## Ge$_{15}$Se$_{35}$Te$_{50}$ glass
r²SCAN+rVV10 results
remark: a learned potential made the glass
harmonic vibrational heat capacity per unit mass at 500 K: 0.240 J g⁻¹ K⁻¹
harmonic vibrational heat capacity per unit mass at 600 K: 0.241 J g⁻¹ K⁻¹